Calculated properties

reactant complex for gas-phase oxidative addition of SiH2Cl2 to Mo(CO)5 to give Mo(SiH2Cl)Cl(CO)5, singlet state by ωB97M-V//ωB97X-D3(BJ) (remark: not checked against measurements) -> 298 K enthalpy referenced to the isolated reactants -85.5 kJ mol⁻¹
a-Si3N4 with 4.3 NH2/nm² and 4.3 NH/nm², reaction [C5H7O2]* + Ru(cymene)(chd) → [C5H7O2]Ru(cymene)* + chd (Ru(cymene)(chd) = (1,3-cyclohexadiene)(p-cymene)ruthenium) at a full inhibitor layer of acetylacetone (enol) (bound by Hacac + NH2* → C5H7O2* + NH3; 3.4 per nm²), less one molecule per cell,, 1.16 nm² of surface per supercell by rev-vdW-DF2//r2SCAN+rVV10 (remark: not checked against measurements; a spectator ligand has slipped on or left its metal; its edge-sharing tetrahedra may be unusually reactive; one patch of a glass that a learned potential made; the slab has a lower form) -> overall reaction energy, separated reactants to separated products 2.06 eV
the reaction SiCl3OH* → SiCl3* + OH* on Si-terminated Mo3Si(110) by harmonic transition-state theory on RPBE//rev-vdW-DF2 (remark: the barrier may be too low, as DFT didn't follow the whole path; DFT didn't follow the whole path) -> log10 of the backward rate constant in site⁻¹ s⁻¹ at 300 °C and unit coverages 1.8, log₁₀ of the surface reaction probability per collision from the gas phase at 300 °C -13.1
TiAl3 in I4/mmm, substitutional gallium on the titanium site, element-rich limits at μ_i = μ_i(pure element) or where a vacancy formation energy reaches zero, other compounds neglected by RPBE on r2SCAN geometries (remark: not checked against measurements) -> defect formation energy of dissolved Ga, Ti-rich chemical potentials, bulk Ga reference 2.31 eV, defect formation energy of dissolved Ga, Al-rich chemical potentials, bulk Ga reference 0.75 eV
Mo((CH3)3CN)2Cl2 adsorbed on Mo(110) by r2SCAN+rVV10//rev-vdW-DF2 (remark: the same calculation in rev-vdW-DF2 missed its lab check on binding energies; some starts fell apart, so it may be short-lived) -> Gibbs free energy change on adsorption (harmonic) at 200 °C and 10 Pa -4.59 eV, Gibbs free energy change on adsorption (harmonic) at 300 °C and 10 Pa -4.26 eV, Gibbs free energy change on adsorption (harmonic) at 400 °C and 10 Pa -3.93 eV
substrate-free Hf0.5Zr0.5O2 film with a thickness of 6 cation layers, cut parallel to the (001) plane of the polar Pca21 crystal, slab with 1 O replaced per side in a 26 Å² cell (2 F per replaced atom), c as the polar axis, Hf planes alternating with Zr planes, positive/negative faces defined as cut by PBEsol on r2SCAN+rVV10 geometries (remark: not checked against measurements) -> polymorph energy of the bulk from which the slab was cut, measured from the monoclinic (P21/c) bulk 55.8 meV per cation
free pair of neutral lutetium and gold atoms, spin treatment: unrestricted, state: lowest found by scalar-relativistic CCSD(T) (remark: unlike r2SCAN's) -> 2M_S at R = 0.45 Å 0.00, 2M_S at R = 1.5 Å 0.00
short-circuited Ru(0001)/Hf0.5Zr0.5O2(111)/Ru(0001) capacitor with a polar Pca2_1 film, 6 cation planes thick, ordered alloy, hcp Ru strained to fit the film, abrupt single-domain model, polarization counted from cubic fluorite, polarized from bottom to top, with one O vacancy just above cation plane 5 from the bottom (by its place in the cubic fluorite), on a site that is fourfold in the bulk, one per 45 Å², neutral cell by PBEsol on r2SCAN+rVV10 geometries (remark: not checked against measurements) -> uncorrected E_form per vacancy with μ set by O2 at 0 K 5.63 eV